Formula & System & Functional & Remark & Transition-state energy relative to that on the clean surface, both referenced to the gas phase [eV] \\
\hline
the reaction Ru(C2H5)Cp(CO)2* → Ru(cyclo[CCHCHCHCH])(C2H5)(CO)2* + H* on Ru(10-15) precovered with 8.9 O per nm² & 1.69 nm² cell & rev-vdW-DF2 & this method missed its lab check on clean surfaces' barriers; the layer has a lower arrangement that the search missed; the layer rearranges into a higher form than its reference, and a lower one may exist; the search may have missed a lower arrangement of the layer; it binds differently on the clean surface & 1.90 \\
the reaction (CH3)2NNH2* → N(CH3)2* + NH2* on Ir(111) precovered with 7.8 CO per nm² & 1.03 nm² cell & RPBE//rev-vdW-DF2 & the layer rearranges into a higher form than its reference, and a lower one may exist & 2.22 \\
the reaction SiH2I2* → SiHI2* + H* on Co/Si-terminated CoSi(100) precovered with 5.1 I per nm² & 1.17 nm² cell & RPBE//rev-vdW-DF2 & the layer rearranges into a higher form than its reference, and a lower one may exist; the search may have missed a lower arrangement of the layer; it binds differently on the clean surface; the clean surface's value is doubtful & 2.47 \\
H2* → 2 H* on acac-precovered Mo(110) (2.3 acac/nm²) & 1.75 nm² cell, acac: acetylacetonate & r2SCAN+rVV10//rev-vdW-DF2 & the same calculation in rev-vdW-DF2 missed its lab check on clean surfaces' barriers; the layer has a lower arrangement that the search missed; the clean surface's cell may differ in width & -0.04 \\
the reaction Si3H8* → SiH3SiH2SiH2* + H* on Si-terminated tetragonal WSi2(112) precovered with 8.0 Cl per nm² & 1.24 nm² cell & rev-vdW-DF2 & this method missed its lab check on clean surfaces' barriers; the layer has a lower arrangement that the search missed; the surface itself rearranges; counts from the reactant's rearranged layer; the top may be too high, as its layer is in a higher form than the reactant's; may include a further rebuilding of the surface; it binds differently on the clean surface & 0.51 \\
elementary step Ta(CH3)3Cl2(ads) + H(ads) → Ta(CH3)3Cl(ads) + HCl(ads) on Si-terminated TaSi2(10-12) at a precoverage of 13.8 H nm⁻² & cell cross-section 1.53 nm^2 & rev-vdW-DF2 & this method missed its lab check on clean surfaces' barriers; the layer rearranges into a higher form than its reference, and a lower one may exist; it binds differently on the clean surface & 1.67 \\
surface reaction Rh(hfac)(CO)2* -> Rh(CF3C(O)CC(CF3)O)(CO)2* + H* over the (211) facet of Rh precovered with 5.6 CO per nm² & 1.78 nm² cell, hfac: hexafluoroacetylacetonate & rev-vdW-DF2 & this method missed its lab check on clean surfaces' barriers; it binds differently on the clean surface & 1.13 \\
reaction Si3H8* → SiH3SiH2* + SiH3* on Si-terminated MnP-type RhSi(011) (b < a < c) with 12.6 Si per nm² preadsorbed & cell cross-section 1.58 nm^2 & r2SCAN+rVV10//rev-vdW-DF2 & the same calculation in rev-vdW-DF2 missed its lab check on clean surfaces' barriers; the search may have missed a lower arrangement of the layer; it binds differently on the clean surface; the clean surface's value is doubtful & 0.58 \\
reaction Al(CH3CH(CH2)CH3)3* → Al(CH3CH(CH2)CH3)2* + CH3CH(CH2)CH3* on Al/Ni-terminated NiAl(110) precovered with 2.4 Me-amd per nm² & 1.64 nm² cell, Me-amd: N,N'-dimethylacetamidinate & r2SCAN+rVV10//rev-vdW-DF2 & the same calculation in rev-vdW-DF2 missed its lab check on clean surfaces' barriers; the layer rearranges into a higher form than its reference, and a lower one may exist; it binds differently on the clean surface & 0.88 \\
reaction Ni(tmeda)Cl2* → Ni(tmeda)Cl* + Cl* on Ni/Si-terminated NiSi(111) precovered with 2.6 Si per nm² & 1.54 nm² cell, tmeda: tetramethylethylenediamine & rev-vdW-DF2 & this method missed its lab check on clean surfaces' barriers; the surface itself rearranges; further bonds break past the saddle; it binds differently on the clean surface & 0.39 \\
SiHCl3* dissociation to SiCl3* + H* over Br-precovered (8.8 nm⁻²), Si-terminated C54-TiSi2(111) & cell cross-section 1.36 nm^2 & optB88-vdW//rev-vdW-DF2 & the same calculation in rev-vdW-DF2 missed its lab check on clean surfaces' barriers; the layer has a lower arrangement that the search missed; the surface itself rearranges; the search may have missed a lower arrangement of the layer; may include a further rebuilding of the surface; the layer is metastable; the clean surface's value is doubtful & 1.60 \\
SiH2Cl2(a) → SiHCl2(a) + H(a) on Si-terminated Mo3Si(110) predosed to a coverage of 8.9 Cl atoms/nm² & cell cross-section 1.35 nm^2 & optB88-vdW//rev-vdW-DF2 & the same calculation in rev-vdW-DF2 missed its lab check on clean surfaces' barriers; the barrier may be too low, as DFT didn't follow the whole path; it binds differently on the clean surface & 2.98 \\
reaction Si3H8* → SiH3SiH2* + SiH3* on Si-terminated IrSi(011) (axes b < a < c) precovered with 5.1 F per nm² & cell cross-section 1.57 nm^2 & r2SCAN+rVV10//rev-vdW-DF2 & the same calculation in rev-vdW-DF2 missed its lab check on clean surfaces' barriers; the surface itself rearranges; only an estimate, as no saddle converged; the clean surface's value is doubtful; further bonds break past the saddle & -0.03 \\
the reaction AlI3* → AlI2* + I* on Al-terminated Al3Ti(110) precovered with 8.6 CH3 per nm² & 1.4 nm² cell & optB88-vdW//rev-vdW-DF2 & the same calculation in rev-vdW-DF2 missed its lab check on clean surfaces' barriers; the layer has a lower arrangement that the search missed; the layer is metastable; only an estimate, as no saddle converged; it binds differently on the clean surface & 4.56 \\